{"compound": "ZrAg₅(110) surface", "space_group": "P4/mmm", "system": "6.2 Å film", "method": "r²SCAN", "surface energy [J/m2]": 1.17}
{"compound": "In₂GeSTe₂(112̄0) surface", "space_group": "P3m1", "system": "4.1 Å film", "method": "HSE", "remark": "doubtful: it includes the strain energy of another functional's geometry", "surface energy [J/m2]": 0.00}
{"compound": "LiScSi₂O₆(001) surface", "space_group": "C2/c", "system": "5.0 Å film", "method": "HISS", "remark": "doubtful: it includes the strain energy of another functional's geometry", "surface energy [J/m2]": 1.53}
{"compound": "Fe₃CoNi₆(010) surface", "space_group": "P2₁/m", "system": "8.0 Å film", "method": "PET-OMat-S (machine-learned potential)", "surface energy [J/m2]": 2.06}
{"compound": "HfCrRuAl(110) surface", "space_group": "F4̄3m", "system": "6.6 Å film", "method": "AM05", "remark": "doubtful: it includes the strain energy of another functional's geometry", "surface energy [J/m2]": 2.55}
{"compound": "Mo₄Cr(110) surface", "space_group": "I4/m", "system": "4.9 Å film", "method": "r²SCAN", "surface energy [J/m2]": 3.34}
{"compound": "ZrMnGe(100) surface", "space_group": "I4/mmm", "system": "11.3 Å film", "method": "r²SCAN", "surface energy [J/m2]": 1.98}
{"compound": "ScAuSn", "space_group": "P63mc", "system": "(10-10) surface, 15.7 Å film", "method": "HSE", "remark": "doubtful: it includes the strain energy of another functional's geometry", "surface energy [J/m2]": 1.42}
{"compound": "Ca₃PdIn₃Ge₂(101̄0) surface", "space_group": "P6̄2m", "system": "12.6 Å film", "method": "optB88-vdW", "remark": "doubtful: it includes the strain energy of another functional's geometry", "surface energy [J/m2]": 0.92}
{"compound": "Ba3Sr4", "space_group": "I4/mmm", "system": "(101) surface, 14.2 Å film", "method": "GGA-PBEsol", "surface energy [J/m2]": 0.40}
{"compound": "Ca₂AuO₂Br(112̄0) surface", "space_group": "R3̄m", "system": "9.4 Å film", "method": "GGA-PBEsol", "surface energy [J/m2]": 0.71}
{"compound": "CuHgInTe₃(010) surface", "space_group": "Cm", "system": "11.1 Å film", "method": "PET-OMat-S (machine-learned potential)", "surface energy [J/m2]": 0.21}